DFT results

crystal; case; functional; remark; energy relative to AcBbA BcCaB stacking [meV per unit cell]; interlayer spacing between the facing atomic planes [Å]
bilayer of α-In2Se3-type In2S3 (fourfold side down) on α-In2Se3-type In2S3 (fourfold side up) in AcBbA AbBcA stacking; ε_biaxial = +2%, registry given bottom first, anions in caps; rev-vdW-DF2; "not checked against measurements; a layer's own planes slip at some shifts, so it may keep its form only by symmetry"; 99.31; 3.743